Calculated properties

[r2SCAN] HfTi2C in #194: DOS near E_F (about ±0.2 eV) = 0.598 states/eV per atom, G_VRH = 71.91 GPa, Hill-averaged Young's modulus = 183.9 GPa, second-order elastic constant C11 = 270.4 GPa, second-order elastic constant C12 = 113.1 GPa, second-order elastic constant C13 = 64.92 GPa